First-principles data

At the r²SCAN level, the Pd8InAl2(100) surface (#12) (film 12.9 angstroms in thickness) shows a mean density of states in a window of roughly ±0.2 eV centred on EF of 0.395 states/eV per atom.

According to PBEsol, As substituting for Sn in Pd6SnBi2 (Cm) (1 in 4) (remark: doubtful) has an energy of substitution of 1.2 eV.

At the r²SCAN level, Sc substituting for Ca in Ca2NbNi3As4 (C222) (1 in 6) shows a unit-cell edge length a of 5.826 Å, a cell parameter along the b axis of 5.830 Å, a cell length c of 10.04 Å, a mean distance between the dopant and its 17 nearest neighbours of 3.183 Å and a ΔV/V (per-atom volumes) of -1.056 %.

According to PBEsol, Ge substituting for As (site 3 of 4) in In3Al3N2As4 (P3m1) (1 in 12) has an energy of substitution of 1.7 eV.

At the SCAN level, the MgHgS2(010) surface (#8) (film 10.3 angstroms in thickness) shows an ionisation energy of 6.2 eV.

According to BEEF-vdW, NbVW2Si2C6 (#8) has a mean density of states in a window of roughly ±0.4 eV centred on EF of 0.380 states/eV per atom.

According to HSE06+D3(BJ), a neutral C-on-Cu antisite in Cu2PtC6N8H6 (P-3m1) (69-atom cell, from the pure elements) (remark: doubtful: it includes the strain energy of another functional's geometry) has a formation energy of 8.6 eV.

According to r²SCAN, a neutral Cu-on-Ru antisite defect in RuCu3Al4 (#123) (32-atom simulation cell, with respect to the elemental phases) has a formation energy of 1.1 eV.

At the TM level, the InTeS2(11-20) surface (#166) (film 13.2 angstroms in thickness) (remark: doubtful: it includes the strain energy of another functional's geometry) shows a surface energy γ of 0.4 J/m².

At the PBEsol level, Cd2SnSiP4 (#40) shows an E_f of -0.1 eV atom⁻¹.

At the HSE06 level, the (100) surface of GaAl4AsSb4 (Imm2) (8.6 Å film) shows a calculated lowest direct bandgap of 1.434 eV.

At the PBEsol level, W substituting for Ta (site 2 of 2) in Ta3Mo8 (C2/m) (1 in 9) shows a mean density of states in a window of roughly ±0.4 eV centred on EF of 0.495 states/eV per atom.

According to r²SCAN, a neutral vacancy on the Pd sublattice (site 1 of 4) in ZrPd9Sb2 (#123) (supercell size: 24 atoms) has a mean density of states in a window of roughly ±0.4 eV centred on EF of 0.461 states/eV per atom.

At the HSE06 level, the Sc2NiAs(010) surface (#38) (film 7.3 angstroms in thickness) (remark: doubtful: it includes the strain energy of another functional's geometry) shows a surface energy γ of 1.6 J/m².

According to PBEsol, a neutral Pt vacancy in ZrPtGa2 (Pnma) (32-atom cell, from the pure elements) has a formation energy of 2.6 eV.

According to WC, the Cs2LuAgF6(110) surface (#225) (film 9.7 angstroms in thickness) (remark: doubtful: it includes the strain energy of another functional's geometry) has a surface energy γ of 0.3 J/m².

At the WC level, Pd4AlGaS6 (#1) (remark: doubtful: it includes the strain energy of another functional's geometry) shows an E_f of -0.5 eV atom⁻¹.

At the r²SCAN level, the CaMg2S3(010) surface (#71) (film 8.1 angstroms in thickness) shows a conduction band minimum below the vacuum level of 1.7 eV.

According to HSE06, the TaIrRh(10-10) surface (#194) (film 3.8 angstroms in thickness) has a mean density of states in a window of roughly ±0.2 eV centred on EF of 0.624 states/eV per atom.

According to PET-OMAD-S (machine-learned potential), La4Zn4SiGe3 (Imm2) has a G_VRH of 46.89 GPa, a Hill-averaged Young's modulus of 115.8 GPa, a maximum phonon frequency at Γ (simulation cell) of 323.7 cm⁻¹, an E_mix (ref. LaZnSi and LaZnGe, both P63/mmc) of -1.254 meV/atom, a Poisson's ratio (Voigt–Reuss–Hill average) of 0.235 and a longitudinal wave velocity of the polycrystalline aggregate of 4.520 km/s.

According to PBEsol, the Ti3Ga(111) surface (#221) (film 9.2 angstroms in thickness) has a work function Φ of 4.4 eV.

At the LDA+U level, the CuAlF6(11-20) surface (#148) (film 9.7 angstroms in thickness) shows a maximum site-projected spin moment of 1.117 μ_B.

According to r²SCAN, Zr8In4AlGa3 (#139) has an E_f of -0.5 eV atom⁻¹.

According to PBEsol, AgCuCdGeSe4 (#5) has a unit-cell edge length a of 8.274 Å, a cell parameter along the b axis of 11.29 Å, a cell length c of 5.852 Å, a ρ of 5.777 g/cm^3, a mean NN distance of 2.443 Å and an average distance d_avg from Ge to the 4 nearest atoms of 2.411 Å.

According to r²SCAN, the PdNiSb(110) surface (#216) (film 8.3 angstroms in thickness) has a work function Φ of 4.8 eV.

According to r²SCAN, a neutral Mn-on-Hf antisite defect in ScHf2Mn9 (#12) (supercell size: 36 atoms) has a mean density of states in a window of roughly ±0.4 eV centred on EF of 0.832 states/eV per atom, a spin polarisation in the vicinity of the Fermi level of -42.52 %, a net magnetic moment of the simulation cell (spin only) of 87.21 μ_B and a maximum site-projected spin moment of 3.912 μ_B.

According to PBEsol, a neutral Mg-on-Sr antisite defect in SrMg2Ag2Sn2 (#166) (supercell size: 28 atoms) has a mean density of states in a window of roughly ±0.4 eV centred on EF of 0.274 states/eV per atom.

At the PBEsol level, Zr2V2Cu3AgGa8 (#42) shows a mean density of states in a window of roughly ±0.4 eV centred on EF of 0.587 states/eV per atom and an E_mix (ref. ZrVCu2Ga4 and ZrVAg2Ga4, both P4mm) of 15.09 meV/atom.

According to vdW-DF-cx, the NiCu(001) surface (#12) (film 12.7 angstroms in thickness) (remark: doubtful) has a work function Φ of 4.6 eV.

According to r²SCAN, a neutral vacancy on the As sublattice (site 3 of 4) in Ga2AlAs3 (#146) (supercell size: 48 atoms) (remark: doubtful) has a net magnetic moment of the simulation cell (spin only) of 0.250 μ_B and a maximum site-projected spin moment of 0.023 μ_B.

According to r²SCAN, a neutral Mg-on-Pd antisite defect (site 2 of 5) in MgTiPd14 (#123) (supercell size: 32 atoms) (remark: doubtful: the average over energy may be far from the value at the Fermi level itself, and can even change the other way) has a mean density of states in a window of roughly ±0.4 eV centred on EF of 0.921 states/eV per atom.

According to PBEsol, a neutral vacancy on the F sublattice (site 5 of 8) in CaZn3F8 (#8) (36-atom simulation cell, with respect to the elemental phases) has a formation energy of 5.2 eV.